Computed values

r2SCAN run on V₂MnCoSb₂(112̄0) surface (space group R3m, rhombohedral), 6.2-Å-thick slab (remark: doubtful) finished: calculated bandgap = 0.0 eV
GW (G0W0@PBE) run on W3MoS5TeSe2 (space group Pm) finished: calculated bandgap = 1.2 eV
optB86b-vdW run on ordered W₀.₇₅Mo₀.₂₅Se₂ (space group Pm, monoclinic) finished: calculated bandgap = 0.0 eV
PBEsol run on Ga₂AlPAs₂(100) surface (space group I4̄m2, tetragonal), 4.0-Å-thick slab finished: calculated bandgap = 1.6 eV
LDA run on MgAl₂(010) surface (space group Cmmm, orthorhombic), 12.6-Å-thick slab finished: calculated bandgap = 0.0 eV
PBEsol run on TiTa₂N₃(001) surface (space group I4/mmm, tetragonal), 6.5-Å-thick slab finished: calculated bandgap = 0.0 eV
PBE run on CoAuZn₂(110) surface (space group P4/mmm, tetragonal), 6.6-Å-thick slab finished: calculated bandgap = 0.0 eV
HSE06@PBE run on W2S3Se (space group Pm), sheet, 2 layers finished: calculated bandgap = 1.8 eV